Task: estimate the r²SCAN+rVV10 result for the (0 1 1) facet of BaLaBiBeS$_{5}$ in #19.
Answer: surface formation energy 0.6 J m⁻²

Q: What does r²SCAN+rVV10 give for the (2 1 -1) facet of ordered Hf$_{0.25}$Ti$_{0.75}$O$_{2}$ in #13?
A: The surface formation energy is 1.4 J m⁻².

Task: estimate the r²SCAN+rVV10 result for the (1 2 1) facet of BaHfSe$_{3}$ in #62.
Answer: surface formation energy 0.7 J m⁻²

Task: estimate the r²SCAN result for the (3 1 -4) facet of MnAl$_{2}$O$_{5}$ in #15.
Answer: surface formation energy 1.6 J m⁻²